Computed values

Task: estimate the r2SCAN+rVV10 with HSE06 band edges result for Zr on Bi's site in BiI3 (P-31m).
Answer: unpaired electrons (charge +1) 0.00, unpaired electrons (charge 0) 1, unpaired electrons (charge -1) 0.00 and unpaired electrons (charge -3) 2

Task: estimate the r2SCAN with HSE06 band edges result for Bi vacancy in CaBiO3 (P21/c) (site 2a at 0 0 0) (remark: further charges may be stable; The perfect crystal gains by a distortion that a defect or a carrier set off in another calculation, so it is probably unstable at 0 K, and these numbers are for the undistorted form).
Answer: transition level above valence band (+3/+1) 0.58 eV, transition level below conduction band (+3/+1) 1.01 eV, transition level above valence band (+1/-1) 0.70 eV and transition level below conduction band (+1/-1) 0.88 eV

Q: What does r2SCAN+rVV10 give for the (103) surface of Ba2Sc2Bi2S (I4/mmm) (ending in Ba (out of Ba2Sc) over ScS)?
A: The work function is 2.28 eV.

Task: estimate the RPA+ on HSE06's orbitals result for O vacancy hopping in tin(IV) oxide (SnO2) (rutile, doubly positive) (remark: not checked against measurements).
Answer: migration barrier (one hop, over the shortest distance, 2.61 Å) 0.97 eV

Q: What does r2SCAN+U give for a random alloy of Lu0.125Y0.875VO3 (Pnma)?
A: The mixing energy is 0.6 meV/atom, the interaction parameter is 0.028 eV per shared site, the net spin moment is 0.40 μB/atom, the density is 5.87 g/cm³ and the volume above Vegard's law is 0.0 %.

Task: estimate the HSE06 hybrid DFT result for C on O's site next to Ge on Ga's site in β-Ga2O3 (C2/m) (remark: C_O–Ge_Ga(+5) may not be converged; the host may rearrange around C_O–Ge_Ga(+5)).
Answer: transition level above valence band (+5/+1) 1.76 eV and transition level below conduction band (+5/+1) 2.42 eV

Task: estimate the HSE06 hybrid DFT result for the Mg4MnSeTe4(110) surface (I-4) (terminated by half a layer of Mg, with Te beneath, from the bulk band edges).
Answer: ionization energy 6.33 eV

Q: What does r2SCAN meta-GGA give for a neutral Al vacancy in InAlN2 (Pna21) (Al-rich)?
A: The unrelaxed formation energy is 10.47 eV and the change of net moment is 3 μB.

Q: What does r2SCAN meta-GGA give for the B19 PtV(001) surface (Pt-terminated, with V beneath)?
A: The surface energy is 2.12 J/m2.

Task: estimate the DD-RSH-CAM result for a Zr-on-La substitution in BiCu2LaO2Se2 (P4mm).
Answer: transition level above valence band (+1/0) 1.30 eV and transition level below conduction band (+1/0) 0.00 eV

Q: What does r2SCAN with HSE06 band edges give for Mg vacancy in wolframite-type MgMoO4 (P2/c) (in the growth that favours it most) (remark: further charges may be stable)?
A: The formation energy with Fermi level at valence band top (charge +4) is -0.13 eV, the formation energy with Fermi level at valence band top (charge +3) is -0.02 eV, the formation energy with Fermi level at valence band top (charge +2) is 0.84 eV, the formation energy with Fermi level at valence band top (charge +1) is 2.44 eV, the formation energy with Fermi level at valence band top (charge 0) is 4.16 eV and the formation energy with Fermi level at valence band top (charge -2) is 6.45 eV.

Task: estimate the r2SCAN meta-GGA result for a P-on-Si substitution complexed with a Si vacancy in β-trisilicon tetranitride (remark: P_Si–v_Si can rearrange into a lower defect; v_Si(-4) may not be converged; v_Si can rearrange into a lower defect).
Answer: binding energy (positive if they attract) (P_Si(+1) + v_Si(-4) → P_Si–v_Si(-3)) 2.89 eV